According to rev-vdW-DF2, MoS2 (2H, freestanding monolayer, 2% biaxial tension) with C in place of one S atom has a charge state with the lowest formation energy at midgap E_F of 0.00 e.